Computed values

crystal	space group	case	method	remark	result
(103) tetragonal LiLaAuGe₂ surface	I-4m2, no. 119	-	DFT (r2SCAN)	on the AuGe side of (103), N next to La, H to Ge and La	dissociation barrier of adsorbed NH₃ (r2SCAN) 1.30 eV; dissociative adsorption barrier of gas-phase NH₃ (r2SCAN) 0.35 eV; r2SCAN energy of NH₃ fragments coadsorbed on neighboring sites -0.04 eV; r2SCAN saddle-point energy for NH₃ dissociation 0.355 eV
(10-12) hexagonal Mn₅Ge₃ surface	P6₃/mcm, no. 193	-	DFT (r2SCAN)	on (10−12), next to Mn	dissociation barrier of adsorbed NH₃ (r2SCAN) 1.29 eV; dissociative adsorption barrier of gas-phase NH₃ (r2SCAN) 0.40 eV; r2SCAN energy of NH₃ fragments coadsorbed on neighboring sites -0.04 eV; r2SCAN saddle-point energy for NH₃ dissociation 0.402 eV
(001) tetragonal Mn₂FeGe₅ surface	P-4n2, no. 118	-	DFT (r2SCAN)	on (001), N next to Mn, H to Fe	dissociation barrier of adsorbed NH₃ (r2SCAN) 1.58 eV; dissociative adsorption barrier of gas-phase NH₃ (r2SCAN) 0.73 eV; r2SCAN saddle-point energy for NH₃ dissociation 0.729 eV
(103) orthorhombic Sc₃AsS₂ surface	Immm, no. 71	-	DFT (r2SCAN)	on (103), N next to Sc, H to As and Sc	dissociation barrier of adsorbed NH₃ (r2SCAN) 1.62 eV; dissociative adsorption barrier of gas-phase NH₃ (r2SCAN) 0.72 eV; r2SCAN saddle-point energy for NH₃ dissociation 0.717 eV
Na15Pb4	I-43d	(110) surface	DFT (r2SCAN)	on the second side of (110), N next to Na, H to Na and Pb	dissociation barrier of adsorbed NH₃ (r2SCAN) 1.04 eV; dissociative adsorption barrier of gas-phase NH₃ (r2SCAN) 0.49 eV; r2SCAN saddle-point energy for NH₃ dissociation 0.492 eV
(011) orthorhombic TiAsTe surface	Immm, no. 71	-	DFT (r2SCAN)	on (011), N next to Ti, H to As	dissociation barrier of adsorbed NH₃ (r2SCAN) 2.07 eV; dissociative adsorption barrier of gas-phase NH₃ (r2SCAN) 1.32 eV; r2SCAN saddle-point energy for NH₃ dissociation 1.316 eV
(10-10) hexagonal KMo₃Te₃ surface	P6₃/m, no. 176	-	DFT (r2SCAN)	on (10−10), N next to K, H to Te	dissociation barrier of adsorbed NH₃ (r2SCAN) 2.83 eV; dissociative adsorption barrier of gas-phase NH₃ (r2SCAN) 2.34 eV; r2SCAN saddle-point energy for NH₃ dissociation 2.344 eV
(111) orthorhombic Gd₃Hg₅ surface	Cmcm, no. 63	-	DFT (r2SCAN)	on (111), N next to Gd, H to Gd and Hg	dissociation barrier of adsorbed NH₃ (r2SCAN) 1.05 eV; r2SCAN saddle-point energy for NH₃ dissociation -0.042 eV
Zr3TaN4	R-3m	(01-18) surface	DFT (r2SCAN)	on (01−18), nearest to N and Ta	dissociation barrier of adsorbed NH₃ (r2SCAN) 0.83 eV; r2SCAN energy of NH₃ fragments coadsorbed on neighboring sites -0.29 eV; r2SCAN saddle-point energy for NH₃ dissociation -0.088 eV
(131) orthorhombic CaCuSn₃ surface	Cmmm, no. 65	-	DFT (r2SCAN)	on (131), N next to Ca, H to Ca and Sn	dissociation barrier of adsorbed NH₃ (r2SCAN) 1.82 eV; dissociative adsorption barrier of gas-phase NH₃ (r2SCAN) 0.90 eV; r2SCAN energy of NH₃ fragments coadsorbed on neighboring sites 0.19 eV; r2SCAN saddle-point energy for NH₃ dissociation 0.903 eV
NdMn4Al8	I4/mmm	(100) surface	DFT (r2SCAN)	on the Al side of (100), next to Mn	dissociation barrier of adsorbed NH₃ (r2SCAN) 1.12 eV; dissociative adsorption barrier of gas-phase NH₃ (r2SCAN) 0.17 eV; r2SCAN saddle-point energy for NH₃ dissociation 0.166 eV
(010) orthorhombic Ba₂AlSi surface	Amm2, no. 38	-	DFT (r2SCAN)	on (010), N next to Ba, H to Al and Ba	dissociation barrier of adsorbed NH₃ (r2SCAN) 0.64 eV; r2SCAN saddle-point energy for NH₃ dissociation -0.134 eV; r2SCAN energy of NH₃ fragments coadsorbed on neighboring sites -2.01 eV